With PBEsol, we obtain for Si: the Si(001) surface with 1 B, 1 Cl and 2 Si added, structure 475bb0 an energy from the start of 0.46 eV.
Calculations on HfO2: polar orthorhombic HfO2 with 1 La, 1 O and 1 Ta added, and 2 Hf removed, in charge state −2, structure d736ff with PBEsol yield an energy from the start of -0.08 eV.